MgPtAl [Pnma] / DFT (r2SCAN) / PDOS(E_F) of platinum 5d orbitals per eV per atom of Pt: 0.17 / PDOS(E_F) of aluminum 3p orbitals per eV per atom of Al: 0.47
LaPt3Si [P4mm] / DFT (r2SCAN) / L* value: 77 / a* coordinate in CIELAB color space: 2 / CIELAB yellow-blue coordinate b*: 3 / chroma C*: 4
Li4SrBr6 [Cmcm] / DFT (r2SCAN) / m_e*: 0.88 m0
CaPtAu2 [P4/mmm] / DFT (r2SCAN) / ⟨V_Bader⟩(Ca): 11.1 Å³ / ⟨V_Bader⟩(Pt): 21.0 Å³ / ⟨V_Bader⟩(Au): 20.5 Å³
Ti6TaPt5 [P2/m] / DFT (r2SCAN) / nearest-neighbour Ti–Pt distance: 2.63 Å / shortest Ti–Ti distance: 2.69 Å / nearest-neighbour Ti–Ta distance: 2.76 Å
MnPd6Au12 [R-3] / DFT (r2SCAN) / formation energy from the elements: -0.10 eV atom⁻¹
Pd12Au3Sb [P4/mmm] / DFT (r2SCAN) / DOS at the Fermi level: 0.98 per eV per atom
RhGaAl2 [Cmcm] / DFT (r2SCAN) / formation energy from the elements: -0.58 eV atom⁻¹